1. PbI2(0001) [4H polytype]/BaTe3(101): r2SCAN+rVV10 work of separation (WoS) 0.256 J m-2, shortest interfacial contact distance 3.24 Å, interface dipole potential 0.496 eV
2. single-layer MoTe2 on a Sc(0001) electrode: r2SCAN+rVV10 rigid work of separation 1.55 J m-2, interfacial spacing 2.57 Å, contact work function 3.48 eV, vacuum-level shift ΔE_vac upon sheet adsorption 0.744 eV
3. BeO(10-10)/InAs(110) interface, lattice match 2: r2SCAN+rVV10 with HSE06 band edges hole barrier from BeO into InAs -3.64 eV, electron barrier from InAs into BeO 5.66 eV
4. Sr4As2O(110)/Mg3BN3(10-10): r2SCAN+rVV10 work of separation (WoS) 0.845 J m-2, shortest interfacial contact distance 2.67 Å, interface dipole potential -0.609 eV
5. 2L-Pb2Bi2S5: r2SCAN+rVV10 interlayer normal stiffness 33.1 GPa/nm, in-plane interlayer spring constant per unit area (k∥) 16.0 GPa/nm, van der Waals gap (nucleus to nucleus) 2.74 Å
6. Na2S(111)/Ba2SnO4(001): r2SCAN+rVV10 work of separation (WoS) 0.669 J m-2, shortest interfacial contact distance 2.23 Å, interface dipole potential 0.238 eV
7. P-3m1 Sb2Te(0001) on P41212 TeO2(101): r2SCAN+rVV10 (remark: this method failed a lab check: work of separation) work of separation (WoS) 0.239 J m-2
8. AgAlSe2(110)/BeO(10-10) interface: r2SCAN+rVV10 with HSE06 band edges hole barrier from AgAlSe2 into BeO 3.19 eV, electron barrier from BeO into AgAlSe2 -4.09 eV